LAK on r2SCAN geometries gives a Ga atom (bonded to 4 O at 1.77 to 1.88 Å) in non-crystalline In–Ga–Zn oxide with [In]:[Ga]:[Zn] = 5:1:3 (defect-free, melt-quenched sample 2) (remark: such values missed their lab check; a learned potential made the glass; the sign means little, as η is near 1) a quadrupole interaction constant C_Q of the ⁷¹Ga nucleus of -17.6 MHz.
dielectric-dependent range-separated hybrid r2SCAN gives free-standing monolayer 1T-ZrS2 (remark: such values missed their lab check) an absolute valence band edge energy on the vacuum scale of -7.51 eV.
r2SCAN+rVV10 gives a free-standing HfO$_2$ slab (parent phase: monoclinic P21/c, orientation: (100), cation layers: 6) (double-sided H$_2$O adsorption, 2 per side per 27 Å² cell) (remark: not checked against measurements) a surface stress σ$_s$ parallel to the 5.18 Å side of the cell (+ tensile, − compressive) of 0.40 N/m, a surface stress f$_⊥$ (perpendicular to the 5.18 Å cell edge, positive for tension) of -0.76 N/m and an absolute in-plane shear surface stress parallel to the 5.18 Å cell edge of 0.00 N/m.
HSE06 predicts that wurtzite Al$_{0.67}$Sc$_{0.33}$N with 4.17% Si on the cation sublattice and 4.17% C on the anion sublattice (fully relaxed, single Al$_{30}$Sc$_{16}$Si$_2$C$_2$N$_{46}$ SQS, single domain) (remark: not checked against measurements) has a piezoelectric tensor element e33 of 2.50 C/m2, a piezoelectric tensor element e31 of -0.73 C/m2, a piezoelectric tensor element e15 of -0.23 C/m2 and an effective piezoelectric stress coefficient e$_{31}$,f of a clamped film of -2.24 C/m2.
ωB97M-V//PBE0-D3(BJ) gives the gas-phase reaction BF3(AsH3) → BF3 + AsH3 (remark: this method missed its lab check; a ligand is only loosely held) a BDE at 298 K of 7.3 kJ/mol, a Gibbs energy change on reaction at 298 K and 1 bar of -23 kJ/mol, a Gibbs energy change on reaction at 500 K and 1 bar of -47 kJ/mol and a Gibbs energy change on reaction at 700 K and 1 bar of -71 kJ/mol.
PBE0-D3(BJ) gives gaseous GaBr3(SMe2) a smallest Ga-Br interatomic distance, central atom to ligand of 2.295 Å, a max. Ga-Br bond length (central atom to ligand) of 2.310 Å, a coordination bond length Ga-S, central atom to ligand of 2.415 Å, an IAO partial charge of the central Ga atom of 0.48 e and a net Bader charge on the Ga center of 1.41 e.
rev-vdW-DF2 gives the elementary step cyclo[C(C(CH)(CH$_3$))CHCHC(CH$_2$)CHCH]* -> cyclo[C(C(C)(CH$_3$))CHCHC(CH$_2$)CHCH]* + H* on the Ru(0001) surface (remark: not checked against measurements) a reaction energy with each species adsorbed separately of -0.35 eV.
LAK on r2SCAN geometries gives a Zn atom (bonded to 4 O; 2.89 Å from the defect) at interstitial H (charge -1; as a hydroxyl; nearest metals Ga at 2.2 Å, In at 2.6 Å, In at 2.6 Å, Zn at 2.9 Å and In at 3.4 Å) in a-InGaZnO$_4$ obtained at a quenching rate of 270 K ps⁻¹ (remark: such values missed their lab check; a learned potential made the glass; it may ionize in a larger cell; metals trap two of the electrons, and in HSE06 such forms are almost never as stable as charge +1) a nuclear quadrupole coupling constant C_Q of ⁶⁷Zn of -12.5 MHz.
ωB97M-V//ωB97X-D3(BJ) gives electron-impact ion-pair formation from gas-phase TeO$_2$F$_2$ giving TeOF$_2$⁺ and O⁻ (remark: not checked against measurements; unsure, as CCSD(T) disagrees) a thermodynamic energy threshold E$_{thr}$ at 0 K of 11.25 eV.
HSE06 predicts that a Si dangling bond (backed by three Si) near the interface of HfO2 on Si(001) (0.6 Å into the Si from interface 1, the upper (001) face of Si against HfO2, total charge 0, reaction: among the atoms of Si• + HF, a step that breaks Si-Si, Hf-F and O-H and forms Si-F, Si-H and O-Hf) (remark: one path at one site in one model; an end point may not be fully relaxed; the path dips below its end; not checked against measurements) has a final-state energy on the reaction path, measured from the unreacted neutral dangling bond and isolated HF of -0.75 eV.
LAK on r2SCAN geometries gives InP (F-43m) with 6.25% of the P atoms replaced by O (1.2×10²¹ cm⁻³) (ordered doping with neutral centers, lattice parameters constrained to undoped r2SCAN+rVV10 values, excluding spin-orbit coupling) (remark: not checked against measurements; its carriers are neither clearly free nor bound) a computed centre of gravity of the impurity band in the band gap above the top of the valence band of 1.39 eV, a computed energy of the in-gap impurity band bottom with respect to the valence band edge of 0.62 eV, a computed upper edge of the in-gap impurity band relative to the VBM of 1.52 eV, an in-gap impurity band filling of 50 %, a weight of the in-gap impurity states on the O site of 7 % and a degree of localisation of the in-gap impurity band on the atoms neighbouring O of 41 %.
RPBE ΔSCF on r2SCAN+rVV10 geometries predicts that a surface Al atom (bonded to 6 Ru and 3 Al, and to 2 C of the adsorbate; 0.3 Å below the adsorbate-free surface's top heavy atom) beside reacted HfCp(NMe2)3 (split into C11H22HfN3 (on Al and Ru) and H (on Ru)) on clean RuAl(110) (areal coverage of 1.00 per square nanometer) (remark: its lab check passed, but had no case like this; its calibration, in a metal, may not carry over; other products may be lower) has an Al 2p3/2 core-level binding energy (CLBE, Fermi-level reference, aligned to one measured peak) of 72.01 eV.
ωB97M-V/SMD//B3LYP-D4 gives the aqueous cleavage of the Si-Ge bond of SiH2(GeH3)-GeH3 (a cluster model of SiGe) by NH2O⁻ (3 further explicit waters, etchant at 1 mol/L, associative path) (remark: this method missed its lab check; ωB97M-V's barriers for Ge and SiGe are far above those from measured etch rates) a Gibbs free energy barrier at 25 °C (largest rise from the reactants or any preceding minimum) of 53.9 kJ/mol, a log10 of the pseudo-first-order Eyring rate constant per bond in s⁻¹ at 25 °C and 1 mol/L etchant of 3.4 and a log_10 of the per-bond second-order Eyring rate constant (M⁻¹ s⁻¹) at 25 °C in the dilute limit of 3.4.
r2SCAN + Boltzmann transport gives NbRh3 in P63/mmc (remark: this method missed its lab check) an electron-phonon resistivity at 295 K along [100] of 11.0 μΩ-cm, a ρ$_c$(295 K), phonon-limited of 10.1 μΩ-cm and a directionally averaged electron-phonon resistivity at 295 K of 10.7 μΩ-cm.
r2SCAN gives N1 Ta1 in #187 (isostructural with WC, tensile axis [2$\bar{1}$$\bar{1}$0], superposed isotropic pressure held at 8 GPa, remaining stresses relaxed, stress and strain with respect to the hydrostatically compressed crystal) a lowest phonon frequency at 20% tensile strain (small-supercell wavevectors, translational modes excluded, negative if imaginary) of 2.01 THz.
r2SCAN predicts that a Si dangling bond (backed by three O) near the interface of SiO2 on Si0.75Ge0.25(001) strained to Si (3.6 Å into the amorphous SiO2 from interface 2, total charge 0, reaction: Si-H + H2O → Si-OH + H2) (remark: one path at one site in one model; not checked against measurements) has a forward energy barrier of 1.51 eV.